DFT-HSE06 gives S substituting for F in TlMnAlF6 (P312) (1 in 18) a lattice constant a of 5.367 Å, a c-axis length of 6.234 Å, a mean distance between the dopant and the closest atom of 2.236 Å and a relative variation of the volume per atom of 2.452 %. DFT-r2SCAN gives CdMo23Ir8 (I-4m2) a lattice constant a of 9.944 Å and a c-axis length of 9.993 Å.